Calculations on AlB2 (aluminum diboride) (space group P6/mmm, no. 191) with DFT-r2SCAN yield a N(E) within ~0.2 eV of E_F of 0.117 states/eV per atom.